Simulation summary

formula  case  functional  remark  stable charge state in the p-type limit (E_F at the top of the 4H-SiC valence band) [e]  stable charge state at the CBM of 4H-SiC [e]
C vacancy with added 4 H near the interface of nitrided SiO2 on the polar faces of 4H-SiC  nitrided SiO2/4H-SiC interface 1 (Si face, (0001)), 3.8 Å into the 4H-SiC  r²SCAN  one site in one model; shallow levels aren't counted  2  0.00